Calculated properties

At the PW91 level, PtCu2Al (Fm-3m) (remark: doubtful: the cell is unstable against strain in DFT) shows a c$_{11}$ of 142.7 GPa, a c$_{12}$ of 170.2 GPa and a c$_{44}$ of 77.26 GPa.
At the GGA-PBEsol level, Sn$_{3}$CuAg (No. 156) shows a bulk resistivity × MFP, c direction of 7.956 10⁻¹⁶ Ω m².